{"compound": "TiN", "space_group": "Fm-3m", "system": "random distribution of titanium vacancies, c = 5.8/100 per lattice site, or 12% relative to Ti sites only", "method": "PBEsol", "density [g/cm³]": 5.09, "volume change from the perfect crystal with as many sites (uncertain by 0.5 points or more) [%]": -1.5}
{"compound": "gas-phase dissociative ionization e⁻ + Nb(O)Me3 → Nb(O)Me2⁺ + CH3 + 2 e⁻", "method": "ωB97M-V//ωB97X-D3(BJ)", "remark": "not checked against measurements", "thermochemical threshold energy at 0 K [eV]": 10.46}
{"compound": "bixbyite In2O3", "space_group": "Ia-3", "system": "vacancy of In, on the In site with 6 O neighbours at a mean 2.19 Å, net spin 2 μB at charge +1 and 1 μB at charge 0", "method": "DD-r2SCAN", "remark": "the same atoms are lower as another defect", "transition level above valence band (+1/0) [eV]": 1.41, "transition level below conduction band (+1/0) [eV]": 2.11}
{"compound": "CuAu-ordered Ga0.5Al0.5As", "space_group": "P-4m2", "system": "Be atom occupying an Al lattice site (Be_Al), ordered alloy, chemical potentials referenced to the elemental phases", "method": "r2SCAN with HSE06 band edges", "remark": "not checked against measurements", "formation energy with Fermi level in mid gap [eV]": 0.72, "most stable charge with Fermi level in mid gap [e]": -1}
{"compound": "normal-density amorphous SiO2 generated by bond switching", "system": "reaction Si-O + NH3 → Si-NH2 + H-O of one molecule with one Si-O bond, average of 3 typical bonds", "method": "rev-vdW-DF2 on r2SCAN+rVV10 geometries", "remark": "the same calculation in r2SCAN+rVV10 missed its lab check on reaction energies; the glass is a bond-switching model; at some sites the attacked bond doesn't fully break", "reaction energy (from the free gas and the empty glass, negative if favourable) [eV]": 1.19}
{"compound": "low-density a-InGaZnO4 model with ρ = 5.24 g·cm⁻³", "system": "O atom (bonded to 2 In and 2 Zn at 1.97 to 2.26 Å), pristine, quenched model 7", "method": "LAK on r2SCAN geometries", "remark": "such values missed their lab check; a learned potential made the glass", "quadrupole coupling C_Q of ¹⁷O [MHz]": -1.65}
{"compound": "wurtzite ZnO with Ca on 33.3% of the cation sites", "system": "stress-free, one quasi-random Zn32Ca16O48 cell, uniform polarization reversal through the layered hexagonal structure", "method": "r2SCAN+rVV10", "mean travel of the anions relative to the cations [Å]": 1.027, "effective charge of an anion over its travel [e]": -2.05}
{"compound": "the aqueous cleavage of the Si-O bond of Si(OH)3-OSi(OH)F2 (a cluster model of SiO2) by HF", "system": "3 further explicit waters, etchant at 1 mol/L, associative path", "method": "r2SCAN-D4/SMD//B3LYP-D4", "remark": "this method missed its lab check", "Gibbs energy barrier at 25 °C (largest rise from the reactants or any minimum reached first) [kJ/mol]": 29.4, "log10 of the Eyring rate per bond in s⁻¹ (25 °C, 1 mol/L of etchant)": 7.6}
{"compound": "CH3C(CH)N adsorbate on Mo(321)", "method": "rev-vdW-DF2", "shortest bond from adsorbate C to surface Mo [Å]": 2.22, "shortest bond from adsorbate N to surface Mo [Å]": 2.11, "C-H bond length within the adsorbate [Å]": 1.10, "longest C-C bond length within the adsorbate [Å]": 1.50, "C-N bond length within the adsorbate [Å]": 1.38}
{"compound": "BN", "space_group": "F-43m", "system": "Fe on B's site, in its lowest form at each charge", "method": "HSE06", "remark": "not checked against measurements", "isotropic principal value of the elastic dipole (positive if it expands the crystal) (charge 0) [eV]": 25.7}
{"compound": "(100)-oriented Si0.5Ge0.5 with a 2×1 surface whose dimer atoms each carry one Cl", "system": "etch step (*Ge)SiCl3 → *GeCl + SiCl2(g) (SiCl2 leaving; once the site has reacted with 2 Cl2), at the Si that starts bonded to Cl at 2.07, Cl at 2.07, Cl at 2.08, Cl at 2.69 and Ge at 2.55 Å, whose 2.07 Å bond breaks, whose 2.55 Å bond breaks, 1.22 nm² cell", "method": "r2SCAN+rVV10", "remark": "includes the strain of a crowded layer; may include the relief of strain in an etched pit; one random arrangement of the alloy; other bonds change too", "zero-point correction to the reaction energy (to the separated products) [eV]": -0.05}
{"compound": "gaseous RuF(CO)", "system": "name: carbonylfluororuthenium", "method": "B2GP-PLYP-D3(BJ)//ωB97X-D3(BJ)", "remark": "the doublet is spin-contaminated, so the true gap may differ much", "electronic energy of the doublet relative to the quartet [eV]": 0.40}
{"compound": "polar orthorhombic (Pca21) Hf0.5Zr0.5O2 with Gd on 6.25% of the cation sites and compensating vacancies on 1.56% of the O sites", "system": "(001) film at 0% biaxial strain, one quasi-random Hf15Zr15Gd2O63 cell, uniform polarization reversal with oxygen crossing the cation planes, through Pbcm", "method": "HSE06 on r2SCAN+rVV10 geometries", "remark": "4f levels left out", "calculated band gap (at the transition state) [eV]": 4.90}
{"compound": "clean (0001) surface of ruthenium", "system": "triethylaluminium adsorbed on a full inhibitor layer of (dimethylamino)trimethylsilane (bound by SiMe3(NMe2) → SiC5H14N* + ½ H2; 1.9 per nm²), in-plane cell area 1.57 nm²", "method": "transition-state theory on rev-vdW-DF2//r2SCAN+rVV10", "remark": "not checked against measurements; the inhibitors move aside, over an unknown barrier; with estimated vibrations", "Arrhenius activation energy of molecular desorption (250 °C) [eV]": 0.77, "log10 of the rate constant of molecular desorption in s⁻¹ (150 °C)": 10.7, "log10 of the rate constant of molecular desorption in s⁻¹ (250 °C)": 12.5}
{"compound": "4H-SiC", "system": "O–C complex (O_i–C_i), 4H polytype, charge state -1, S = 1/2, approximately Cs symmetry", "method": "r2SCAN on HSE06 geometries", "net spin on all the C atoms [electrons]": 0.82, "net spin on all the O atoms [electrons]": 0.00, "net spin on all the Si atoms [electrons]": 0.18}
{"compound": "OSG network (SiCOH) of composition Si27C18O45H54 with 1.5 silicon atoms per CH3 group", "system": "one He atom, at the bottleneck in one periodic cell, closest contact 2.47 Å between He of the gas and H of the glass, opening centred 2.15 Å from the nearest atom of the undisturbed structure", "method": "rev-vdW-DF2 on r2SCAN+rVV10 geometries", "remark": "not checked against measurements; the glass is a bond-switching model; the gas only turns or shifts at the saddle; a lower path may be missing", "barrier to permeation (highest point of the easiest path through the glass, relative to the free gas) [eV]": 0.04, "barrier to diffusion (highest point of the easiest path through the glass, relative to the lowest site) [eV]": 0.10}
{"compound": "the gas-phase ion-pair formation e⁻ + Co(O)H2 → CoH2⁺ (rearranged) + O⁻ + e⁻", "method": "PBE0-D3(BJ)//ωB97X-D3(BJ)", "remark": "not checked against measurements; the double hybrid and the other functionals disagree; a species has a lower, rearranged form; the neutral has a lower form", "thermochemical threshold energy at 0 K [eV]": 8.82}
{"compound": "α-TeO2", "space_group": "P41212", "system": "Ge atom occupying a Te lattice site (Ge_Te), best-case growth conditions for incorporation, μ_Ge = -2.4 eV and μ_Te = 0 eV with the elemental standard states as zero", "method": "r2SCAN with HSE06 band edges", "remark": "not checked against measurements", "formation energy with Fermi level at valence band top (charge 0) [eV]": 1.75, "formation energy with Fermi level at valence band top (charge -1) [eV]": 4.50, "formation energy with Fermi level at valence band top (charge -2) [eV]": 6.95, "formation energy with Fermi level in mid gap [eV]": 1.75}
{"compound": "Al0.75Sc0.25N in the sodium chloride structure with Mg occupying 12.5% of the cation positions and 4.17% of the N positions left vacant to balance the charge", "system": "zero external stress, random alloy modelled by one Al30Sc12Mg6N46 SQS", "method": "LDA", "remark": "not checked against measurements", "lattice constant a [Å]": 4.179}
{"compound": "coherently strained Ru on Pd(110)", "system": "1-ML overlayer", "method": "r2SCAN+rVV10", "remark": "the slab's magnetism may be an artefact", "work function [eV]": 4.36, "shortest distance from the first layer to substrate Pd [Å]": 2.63, "Bader charge per atom of the first layer [e]": 0.24, "magnitude of the top layer's Hirshfeld spin moment per atom [μB]": 2.40, "top layer's d-band centre relative to the Fermi level [eV]": -1.24}
{"compound": "AuCd-type IrMo", "system": "orientation-averaged, single crystal, diffuse surface scattering (p = 0)", "method": "RPBE + a Boltzmann size-effect model", "remark": "not checked against measurements; its bulk resistivity comes from a calculation that missed its lab check", "square-wire resistivity at 295 K (5 nm wide) [μΩ cm]": 26.3, "square-wire resistivity at 295 K (10 nm wide) [μΩ cm]": 18.9, "square-wire resistivity at 295 K (20 nm wide) [μΩ cm]": 15.1, "square-wire resistivity at 295 K (50 nm wide) [μΩ cm]": 13.0}
{"compound": "two-atom system of uncharged He and Pd in free space", "system": "zero of energy at infinitely separated atoms, lowest electronic state obtained", "method": "scalar-relativistic Hartree-Fock", "remark": "not checked against measurements", "interaction energy (0.07 Å apart) [eV]": 10770.3, "interaction energy (0.1 Å apart) [eV]": 6256.8, "interaction energy (0.125 Å apart) [eV]": 4314.8, "interaction energy (0.15 Å apart) [eV]": 3126.6, "interaction energy (0.2 Å apart) [eV]": 1838.0, "interaction energy (0.25 Å apart) [eV]": 1195.0}
{"compound": "an O vacancy near the interface of SiO2 on the polar faces of GaN", "system": "1.8 Å into the amorphous SiO2 from interface 2, the N face, (000-1), of GaN against SiO2, at a site bonded to 1 Ga + 1 Si, Fermi level at the VBM of GaN, against O2 molecules", "method": "r2SCAN", "remark": "one site in one model; the defect moves or rebonds away from this site; not converged with the cell's size; not checked against measurements", "formation energy (charge +2) [eV]": 1.15, "formation energy (charge +1) [eV]": 3.30}
{"compound": "the aqueous cleavage of the Ge-H bond of Ge(GeH3)(OH)2-H (a cluster model of germanium) by water", "system": "3 further explicit waters, in pure water, associative path", "method": "ωB97M-V/SMD//B3LYP-D4", "remark": "this method missed its lab check; ωB97M-V's barriers for Ge and SiGe are far above those from measured etch rates", "gas-phase electronic part of the Gibbs energy barrier at 25 °C [kJ/mol]": 79.3, "continuum solvation part of the Gibbs energy barrier at 25 °C [kJ/mol]": 27.1, "zero-point part of the Gibbs energy barrier at 25 °C [kJ/mol]": -5.4, "thermal enthalpy part of the Gibbs energy barrier at 25 °C [kJ/mol]": -2.8, "entropic (-TΔS) part of the Gibbs energy barrier at 25 °C [kJ/mol]": 49.9}
{"compound": "B-Nb2O5", "space_group": "C2/c", "system": "Gd on Nb's site", "method": "HSE06", "distance from the Gd atom to its nearest neighbour, O (charge 0) [Å]": 2.12, "displacement of the Gd atom from the lattice site (charge 0) [Å]": 0.36, "distance from the Gd atom to its nearest neighbour, O (charge -1) [Å]": 2.16, "displacement of the Gd atom from the lattice site (charge -1) [Å]": 0.19, "distance from the Gd atom to its nearest neighbour, O (charge -2) [Å]": 2.13, "displacement of the Gd atom from the lattice site (charge -2) [Å]": 0.12}
{"compound": "amorphous oxide with a metal composition of In:Ga:Zn = 3:1:2", "system": "Zn atom (neighbours O at 1.95, 1.98, 1.99 and 2.48 Å; H at 1.77 Å; nearest metal Zn at 2.89 Å; 1.77 Å from the defect) at interstitial H (charge -1; as H on metal; nearest metals Zn at 1.8 Å, In at 1.9 Å, Zn at 2.5 Å, In at 2.7 Å and Ga at 3.3 Å)", "method": "r2SCAN ΔSCF", "remark": "not checked against measurements; a learned potential made the glass; usually not the lowest form at this charge; includes a lasting rearrangement of the glass; without the cell's charged background, about 0.2 eV higher per unit of positive charge", "core-level Zn 2p binding-energy shift (relative to its element's mean in the defect-free film) [eV]": 0.06}
{"compound": "NiAl", "space_group": "Pm-3m", "system": "dissolved Zn, rich limits set by the pure elements or spontaneous vacancies, ignoring other compounds", "method": "r2SCAN", "remark": "this method missed its lab check; this route is in doubt", "equilibrium activation energy of diffusion by Ni vacancies, from its most stable site (Ni-rich) [eV]": 5.78, "equilibrium activation energy of diffusion by Al vacancies, from its most stable site (Ni-rich) [eV]": 3.02, "equilibrium activation energy of diffusion by Ni vacancies, from its most stable site (Al-rich) [eV]": 2.81, "equilibrium activation energy of diffusion by Al vacancies, from its most stable site (Al-rich) [eV]": 4.29}
{"compound": "CsCl-type OsAl(110) with one adsorbed N atom per cell", "system": "102 Å² surface cell", "method": "LAK + Boltzmann transport", "remark": "the same calculation in r2SCAN missed its lab check on pure metals; the bare face reconstructs in this cell", "diffuseness 1 - p of electron scattering (share of drift momentum lost, 0 if specular)": 0.690, "added resistivity times thickness per surface of a thick film (averaged over current directions) [μΩ cm nm]": 7.65, "added resistivity times thickness per surface of a thick film (current along [001]) [μΩ cm nm]": 4.12, "added resistivity times thickness per surface of a thick film (current along [1-10]) [μΩ cm nm]": 11.18, "diffuse-scattering cross-section per defect [Å²]": 13.6, "rise in resistivity times thickness over the clean surface's, scaled to one defect per nm² [μΩ cm nm]": 1.51}
{"compound": "AlN (wurtzite), Ca content 8.33% and Ti content 8.33% of cation sites", "system": "zero external stress, random alloy modelled by one Al40Ca4Ti4N48 SQS", "method": "LDA", "remark": "the same calculation in r2SCAN+rVV10 missed its lab check", "electromechanical coupling kt² [%]": 10.5}
{"compound": "TiSi2", "space_group": "Fddd", "system": "isolated 1.7 nm thick (001) slab, a < b < c setting, 8 atomic planes, 300 K, I ∥ [1-10]", "method": "r2SCAN", "remark": "not checked against measurements", "ballistic conductance per width [G₀/nm]": 10.2, "ballistic conductance per cross-sectional area [×10¹⁵ S/m²]": 0.466, "ratio to the bulk's ballistic conductance per area": 0.748, "ratio to the bulk's conductivity (at the same constant relaxation time)": 0.490}
{"compound": "4H-SiC (P63mc) with Sn on 1.56% of the Si sites (7.6×10²⁰ cm⁻³)", "system": "periodic array of neutral dopants, site beside 4 C (hexagonal), at the undoped r2SCAN lattice, site symmetry 3m, no spin-orbit coupling", "method": "HSE06 on r2SCAN geometries", "remark": "not checked against measurements; another form is close in energy, and other methods may prefer it", "dopant scattering potential for electrons (rms matrix element times cell volume, between states 1.18 Å⁻¹ apart and 0.00 eV from the band edge) [eV Å³]": 10}
{"compound": "hydroxylated α-Al2O3(0001), with 15.3 bridging OH per nm², after replacing 5.1 OH per nm² by Br", "system": "1.37 nm² cell", "method": "r2SCAN+rVV10", "remark": "a rebuilt layer, which a real surface needn't reach; from a provisional projection", "mean ICOHP of the intact back bonds to O before the modification (surface Al bonded to 1 Br of the added atoms) [eV]": -4.85, "mean ICOHP of the intact back bonds to O after the modification (surface Al bonded to 1 Br of the added atoms) [eV]": -5.30}